Task: estimate the HSE06 on r²SCAN geometries result for an O atom (bonded to 2 In and 1 Ga; 2.72 Å from the defect) at an O vacancy holding one H (charge +1; as H on metal; the missing O was bonded to 1 In and 3 Zn; nearest metals Zn at 1.9 Å, Zn at 2.3 Å, In at 2.6 Å, Zn at 2.9 Å and Ga at 3.2 Å) in amorphous InGaZnO4 quenched at 270 K/ps (remark: such values missed their lab check; a learned potential made the glass; includes a lasting rearrangement of the glass).
Answer: ¹⁷O quadrupolar coupling constant C_Q 5.61 MHz